DFT results

A C atom (bonded to 2 O and C) of intact adsorbed tBuCOOH on hydroxylated monoclinic HfO2(-111), with 2.3 terminal OH and 2.3 bridging OH per nm² (coverage 0.76 per nm²) was studied in HSE06 ΔSCF on r²SCAN+rVV10 geometries (remark: not checked against measurements; at best metastable, as a reacted form is lower; less sure, as electrons probably drifted into a level that the hole pulls down), where its core-level C 1s binding-energy shift (relative to C bonded to 2 O and C in gaseous tBuCOOH) equals -0.61 eV.
A C atom (bonded to 2 H, C and N; one of 2 alike) of intact adsorbed SiMe3(NEt2) on SiO₂ (amorphous, dried, strained and exposed Si, free OH: 1.4/nm²) (coverage 0.69 per nm²) was studied in r²SCAN ΔSCF on r²SCAN+rVV10 geometries (remark: not checked against measurements; one small patch, and a learned potential made the glass; the surface is metastable, as it has a lower form), where its core-level C 1s binding-energy shift (relative to C bonded to 2 H, N and C in gaseous SiMe3(NEt2)) equals 0.67 eV, its initial-state part of the C 1s shift (relative to C bonded to 2 H, N and C in gaseous SiMe3(NEt2)) equals 1.53 eV and its final-state (screening) part of the C 1s shift (relative to C bonded to 2 H, N and C in gaseous SiMe3(NEt2)) equals -0.86 eV.
A C atom (bonded to H and 2 C, and to 2 Ru of the surface; one of 2 alike) of intact adsorbed RuCp2 on pristine ruthenium (0001) substrate (coverage 0.99 per nm²) was studied in r²SCAN ΔSCF on r²SCAN+rVV10 geometries (remark: not checked against measurements; partly dissociated, with a bond stretched by over 18%; at best metastable, as a reacted form is lower), where its core-level C 1s binding-energy shift (relative to C bonded to H, 2 C and Ru in gaseous RuCp2, after adding the adsorbate-free surface's work function) equals -0.47 eV, its initial-state part of the C 1s shift (relative to C bonded to H, 2 C and Ru in gaseous RuCp2, after adding the adsorbate-free surface's work function) equals 2.24 eV and its final-state (screening) part of the C 1s shift (relative to C bonded to H, 2 C and Ru in gaseous RuCp2, after adding the adsorbate-free surface's work function) equals -2.71 eV.
A C atom (bonded to H and 2 C, and to 2 Mo of the surface; one of 2 alike) of intact adsorbed pyrrole on pristine molybdenum (110) substrate (coverage 0.89 per nm²) was studied in r²SCAN ΔSCF on r²SCAN+rVV10 geometries (remark: not checked against measurements), where its core-level C 1s binding-energy shift (relative to C bonded to H and 2 C in gaseous pyrrole, after adding the adsorbate-free surface's work function) equals -1.00 eV, its initial-state part of the C 1s shift (relative to C bonded to H and 2 C in gaseous pyrrole, after adding the adsorbate-free surface's work function) equals 2.22 eV and its final-state (screening) part of the C 1s shift (relative to C bonded to H and 2 C in gaseous pyrrole, after adding the adsorbate-free surface's work function) equals -3.22 eV.
Within HSE06 ΔSCF on r²SCAN+rVV10 geometries, a C atom (in C12H33HfN4; bonded to 2 H, N and C; C-N 1.48 Å, C-C 1.52 Å) of reacted Hf(NEtMe)4 (turned into C12H33HfN4 (with H from the slab, on O)) on a-Al₂O₃ (7.2 OH/nm²) (coverage 0.45 per nm²) (remark: not checked against measurements; one small patch, and a learned potential made the glass; the surface is metastable, as it has a lower form; other products may be lower) is found to have a core-level C 1s binding-energy shift (relative to C bonded to 2 H, N and C in gaseous Hf(NEtMe)4) of 0.47 eV.
Within r²SCAN ΔSCF on r²SCAN+rVV10 geometries, a C atom (bonded to 3 H and N; one of 8 alike) of intact adsorbed Sn(NMe2)4 on bare NiAl(110) (coverage 1.08 per nm²) (remark: not checked against measurements; partly dissociated, with a bond stretched by over 18%) is found to have a core-level C 1s binding-energy shift (relative to C bonded to 3 H and N in gaseous Sn(NMe2)4, after adding the adsorbate-free surface's work function) of -0.96 eV, an initial-state part of the C 1s shift (relative to C bonded to 3 H and N in gaseous Sn(NMe2)4, after adding the adsorbate-free surface's work function) of 1.28 eV and a final-state (screening) part of the C 1s shift (relative to C bonded to 3 H and N in gaseous Sn(NMe2)4, after adding the adsorbate-free surface's work function) of -2.24 eV.
A C atom (in CHO; bonded to H and O, and to O of the surface) of reacted HCHO (split into CHO (on Ir and O) and H (on Ir)) on Ir(111), with a quarter layer of O in fcc hollows (2×2) (coverage 0.98 per nm²) was studied in PBEsol ΔSCF on r²SCAN+rVV10 geometries (remark: not checked against measurements; other products may be lower), where its core-level C 1s binding-energy shift (relative to C bonded to 2 H and O in gaseous HCHO, after adding the adsorbate-free surface's work function) equals -1.97 eV.
A C atom (in C4H10In; bonded to 2 H, C and In; one of 2 alike) of reacted InEt3 (split into C4H10In (on O) and C2H5 (on In)) on pristine am-InGaZnO₄ surface (coverage 0.86 per nm²) was studied in r²SCAN ΔSCF on r²SCAN+rVV10 geometries (remark: not checked against measurements; one small patch, and a learned potential made the glass; other products may be lower), where its core-level C 1s binding-energy shift (relative to C bonded to 2 H, C and In in gaseous InEt3) equals 0.39 eV, its initial-state part of the C 1s shift (relative to C bonded to 2 H, C and In in gaseous InEt3) equals 1.31 eV and its final-state (screening) part of the C 1s shift (relative to C bonded to 2 H, C and In in gaseous InEt3) equals -0.92 eV.